We ran HSE06+BSE on zinc-blende ZnS [F-43m] (-3% biaxial strain in the (111) plane) and found that its 589 nm refractive index with excitonic contributions included is 2.592. When unstrained ZnS (sphalerite, F-43m) is measured, the refractive index is 2.368 (visible).

When CoPdAu$_{2}$In [P3m1] is calculated with AM05 (remark: not the ground state; doubtful: it includes the strain energy of another functional's geometry), the heat of formation is 0.09 eV atom⁻¹.

We ran DFT-PBEsol on Ba$_{2}$RuH$_{6}$ [Fm-3m] and found that its calculated lowest direct bandgap is 2.051 eV.

When LuCoH$_{6}$ [R-3m] is calculated with DFT-PBEsol (remark: without LO-TO splitting), the ω$_{max}$(Γ) is 2015 cm⁻¹.